Calculated properties

At the Ziman's formula (on r²SCAN's electron-phonon coupling, with PBEsol's spin-orbit correction) level, ZrTaN (P4/nmm) shows a temperature coefficient of the phonon-limited resistivity at room temperature of 0.410 % per K.

According to Ziman's formula (on r²SCAN's electron-phonon coupling, with PBEsol's spin-orbit correction), ScHf2N3 (P-3m1) has a temperature coefficient of the phonon-limited resistivity at room temperature of 0.436 % per K.

According to Ziman's formula (on r²SCAN's electron-phonon coupling, with PBEsol's spin-orbit correction), Ni5Cu2Sb (I4/mmm) has a temperature coefficient of the phonon-limited resistivity at room temperature of 0.367 % per K.

At the Ziman's formula (on r²SCAN's electron-phonon coupling, with PBEsol's spin-orbit correction) level, Hf3Pd4Si4 (Immm) shows a temperature coefficient of the phonon-limited resistivity at room temperature of 0.369 % per K.

According to Ziman's formula (on r²SCAN's electron-phonon coupling, with PBEsol's spin-orbit correction), PbSc3N2 (P63/mmc) has a temperature coefficient of the phonon-limited resistivity at room temperature of 0.425 % per K.

According to Ziman's formula (on r²SCAN's electron-phonon coupling, with PBEsol's spin-orbit correction), TaRhGa (P-62m) has a temperature coefficient of the phonon-limited resistivity at room temperature of 0.358 % per K.

According to Ziman's formula (on r²SCAN's electron-phonon coupling, with PBEsol's spin-orbit correction), Ta2Nb2C3 (C2/m) has a temperature coefficient of the phonon-limited resistivity at room temperature of 0.427 % per K.

At the Ziman's formula (on r²SCAN's electron-phonon coupling, with PBEsol's spin-orbit correction) level, ScPdSn (P-62c) shows a temperature coefficient of the phonon-limited resistivity at room temperature of 0.348 % per K.

At the Ziman's formula (on r²SCAN's electron-phonon coupling, with PBEsol's spin-orbit correction) level, ordered Hf0.125Zr0.875 (Immm) shows a temperature coefficient of the phonon-limited resistivity at room temperature of 0.350 % per K.

At the Ziman's formula (on r²SCAN's electron-phonon coupling, with PBEsol's spin-orbit correction) level, ThPtAl6 (P4/mmm) shows a temperature coefficient of the phonon-limited resistivity at room temperature of 0.368 % per K.

At the Ziman's formula (on r²SCAN's electron-phonon coupling, with PBEsol's spin-orbit correction) level, Ti2HgN (P63/mmc) shows a temperature coefficient of the phonon-limited resistivity at room temperature of 0.412 % per K.

At the Ziman's formula (on r²SCAN's electron-phonon coupling, with PBEsol's spin-orbit correction) level, Hf2ZrSb (Cmcm) shows a temperature coefficient of the phonon-limited resistivity at room temperature of 0.348 % per K.

At the Ziman's formula (on r²SCAN's electron-phonon coupling, with PBEsol's spin-orbit correction) level, YPd5Sn (P4/mmm) shows a temperature coefficient of the phonon-limited resistivity at room temperature of 0.351 % per K.

At the Ziman's formula (on r²SCAN's electron-phonon coupling, with PBEsol's spin-orbit correction) level, Hf6CoAl2 (P-62m) shows a temperature coefficient of the phonon-limited resistivity at room temperature of 0.349 % per K.

According to Ziman's formula (on r²SCAN's electron-phonon coupling, with PBEsol's spin-orbit correction), W3Al2Si4 (C2) has a temperature coefficient of the phonon-limited resistivity at room temperature of 0.393 % per K.

According to Ziman's formula (on r²SCAN's electron-phonon coupling, with PBEsol's spin-orbit correction), ordered TaGa1.5Al1.5 (P-4m2) has a temperature coefficient of the phonon-limited resistivity at room temperature of 0.383 % per K.